Formula, Symmetry, Theory, Result
KMn2O4, P-1, hybrid DFT (HSE06), calculated least direct gap 2.22 eV
TiO(SeO4), C2/c, DFT (r2SCAN), elastic constant (C11) 126 GPa; elastic constant (C12) 51.9 GPa; elastic constant (C13) 32.7 GPa; elastic constant (C22) 144 GPa; elastic constant (C23) 50.8 GPa; elastic constant (C33) 130 GPa